First-principles data

With r2SCAN ΔSCF, we obtain for an O atom (of a hydroxyl; neighbours Ga at 1.87 Å (which has 4 O), Zn at 2.09 Å (5 O), Ga at 2.29 Å (5 O); H at 0.980 Å; 0.98 Å from the defect) at interstitial H (charge -1; as a hydroxyl; nearest metals Ga at 2.3 Å, Ga at 2.3 Å, Zn at 2.4 Å, Zn at 2.5 Å and In at 3.2 Å) in amorphous InGaZnO4 quenched at 270 K/ps (remark: a learned potential made the glass; metals trap two of the electrons, and in HSE06 such forms are almost never as stable as charge +1; includes a lasting rearrangement of the glass; without the cell's charged background, about 0.2 eV higher per unit of positive charge) an EB(O 1s) − ⟨EB(O 1s, defect-free film)⟩ of 1.67 eV.